At the LDA level, 4Hb-TaS2 (P63/mmc) (+1.5% biaxial strain in the (0001) plane) shows an electronic density of states near the Fermi level (within about 0.4 eV) of 0.550 states/eV per atom.
At the r2SCAN+D3(BJ) level, HfSn$_{3}$S$_{5}$Te$_{3}$ (No. 156) shows an electronic density of states near the Fermi level (within about 0.4 eV) of 0.208 states/eV per atom.
At the TASK level, Cd$_{7}$SSe$_{4}$Te$_{2}$ (No. 166) shows an electronic density of states near the Fermi level (within about 0.4 eV) of 0.112 states/eV per atom.
According to HSE06, SrMoFeP2 (I-4m2) (spins 120° spiral) has an electronic density of states near the Fermi level (within about 0.4 eV) of 0.273 states/eV per atom and a largest atomic spin magnetic moment of 2.710 Bohr magnetons.
According to HSE06, Fe$_{10}$CoPd (No. 12) (uniaxial strain ε = -1% along [010]) has an electronic density of states near the Fermi level (within about 0.4 eV) of 0.362 states/eV per atom, a DOS spin polarization near E$_{F}$ of -43.39 % and a largest atomic spin magnetic moment of 3.179 Bohr magnetons.
At the PBEsol level, Pd$_{4}$In$_{3}$ (No. 148) shows an electronic density of states near the Fermi level (within about 0.4 eV) of 0.368 states/eV per atom.
At the WC level, In$_{4}$Al$_{2}$N$_{3}$Sb$_{3}$ (No. 156) shows an electronic density of states near the Fermi level (within about 0.4 eV) of 0.315 states/eV per atom.
At the rev-vdW-DF2 level, InSb$_{2}$Se$_{4}$ (No. 12) (C2/m ordered phase, 40% dissimilar pairs) shows an electronic density of states near the Fermi level (within about 0.4 eV) of 0.368 states/eV per atom.
According to HISS, Ni4Au2CuAgPb8 (C2/m) has an electronic density of states near the Fermi level (within about 0.4 eV) of 0.409 states/eV per atom.
At the PBEsol+D3(BJ) level, CuAl2O4 (Fd-3m) shows an electronic density of states near the Fermi level (within about 0.4 eV) of 0.481 states/eV per atom, a DOS spin polarization near E$_{F}$ of -71.47 % and a largest atomic spin magnetic moment of 0.624 Bohr magnetons.
At the AM05 level, ScCu2Zn (Fm-3m) shows an electronic density of states near the Fermi level (within about 0.4 eV) of 0.547 states/eV per atom.
At the r2SCAN level, V$_{2}$Pt$_{2}$S$_{6}$TeSe (No. 1) (spin-restricted) shows an electronic density of states near the Fermi level (within about 0.4 eV) of 0.453 states/eV per atom.
According to HSE06, CaPdSn (No. 14) has an electronic density of states near the Fermi level (within about 0.4 eV) of 0.319 states/eV per atom.
According to PBEsol, Y$_{2}$Pd$_{12}$BiAs (No. 139) has an electronic density of states near the Fermi level (within about 0.4 eV) of 0.475 states/eV per atom.
According to LDA, Mo$_{2}$W$_{2}$PdPt$_{7}$ (No. 25) ((001) in-plane biaxial strain of +1.5%) has an electronic density of states near the Fermi level (within about 0.4 eV) of 0.587 states/eV per atom.
According to MS-B86bl, α-ThSi2-type LaSi$_{2}$ has an electronic density of states near the Fermi level (within about 0.4 eV) of 0.514 states/eV per atom.
At the PBEsol level, HfTi$_{2}$Cr$_{2}$N$_{5}$ (No. 160) (R3m ordered phase, 30% dissimilar pairs) (remark: not the ground state) shows an electronic density of states near the Fermi level (within about 0.4 eV) of 0.410 states/eV per atom, a DOS spin polarization near E$_{F}$ of 5.11 %, a largest atomic spin magnetic moment of 2.188 Bohr magnetons and an E − E(R-3m ordering) of 12.05 meV per atom.
According to r2SCAN+D3(BJ), TaPt4S7Se3 (P3m1) has an electronic density of states near the Fermi level (within about 0.4 eV) of 0.191 states/eV per atom.
At the r2SCAN level, NbTa$_{3}$C$_{2}$ (No. 12) ((001) in-plane biaxial strain of +3%) shows an electronic density of states near the Fermi level (within about 0.4 eV) of 0.268 states/eV per atom, an energy difference ΔE with respect to the unstrained lattice of 36.85 meV per atom and a direction-averaged in-plane stress σ$_{ip}$ (positive for tension) of 13.82 GPa.
At the r2SCAN level, La2CuO4 (Cmce) shows an electronic density of states near the Fermi level (within about 0.4 eV) of 0.143 states/eV per atom.
At the PBEsol level, Nb3MoAl4 (Amm2) shows an electronic density of states near the Fermi level (within about 0.4 eV) of 0.722 states/eV per atom and an E − E(I4mm ordering) of -1.336 meV per atom.
At the BEEF-vdW level, La$_{4}$IrO$_{7}$ (No. 12) (-4.5% [010] uniaxial strain, lateral dimensions fixed) shows an electronic density of states near the Fermi level (within about 0.4 eV) of 0.126 states/eV per atom.
At the BEEF-vdW level, CoGa$_{2}$O$_{6}$ (No. 58) (spin-restricted) shows an electronic density of states near the Fermi level (within about 0.4 eV) of 0.941 states/eV per atom.
According to HSEsol, Ni$_{6}$Al$_{5}$Si (No. 65) has an electronic density of states near the Fermi level (within about 0.4 eV) of 0.260 states/eV per atom.
According to r2SCAN, spinel Ni$_{3}$Se$_{4}$ ((001) in-plane biaxial strain of +1%) has an electronic density of states near the Fermi level (within about 0.4 eV) of 0.610 states/eV per atom, an energy difference ΔE with respect to the unstrained lattice of 1.735 meV per atom and a direction-averaged in-plane stress σ$_{ip}$ (positive for tension) of 1.522 GPa.
According to r2SCAN, Nb$_{4}$CoPt$_{3}$Si$_{4}$ (No. 6) (in the unit cell of Nb$_{4}$CoPt$_{3}$Ge$_{4}$) has an electronic density of states near the Fermi level (within about 0.4 eV) of 0.569 states/eV per atom.
At the BEEF-vdW level, Sc$_{3}$RhCo$_{2}$ (No. 139) (external pressure of 1.5 GPa) shows an electronic density of states near the Fermi level (within about 0.4 eV) of 0.485 states/eV per atom, a DOS spin polarization near E$_{F}$ of 11.19 % and a largest atomic spin magnetic moment of 0.608 Bohr magnetons.
According to r2SCAN, Zr8Rh2FeNi (P4212) (-2.25% biaxial strain in the (001) plane, other dimensions held) has an electronic density of states near the Fermi level (within about 0.4 eV) of 1.036 states/eV per atom, an energy difference ΔE with respect to the unstrained lattice of 21.15 meV per atom and a direction-averaged in-plane stress σ$_{ip}$ (positive for tension) of -8.138 GPa.
At the r2SCAN+SOC level, Ba6Zn2GaIn3 (Immm) shows an electronic density of states near the Fermi level (within about 0.4 eV) of 0.723 states/eV per atom.
According to PBEsol+SOC, PuCo3 (R-3m) (+1.5% biaxial strain in the (0001) plane) (remark: doubtful) has an electronic density of states near the Fermi level (within about 0.4 eV) of 1.986 states/eV per atom, a largest atomic spin magnetic moment of 4.554 Bohr magnetons and a maximum absolute m$_{orb}$ over all atomic sites of 2.109 Bohr magnetons.
According to r2SCAN, As (No. 221) (remark: doubtful) has an electronic density of states near the Fermi level (within about 0.4 eV) of 0.246 states/eV per atom.
According to HSE06, Ge$_{3}$Si$_{2}$C (No. 156) (external pressure of 2 GPa) has an electronic density of states near the Fermi level (within about 0.4 eV) of 0.059 states/eV per atom.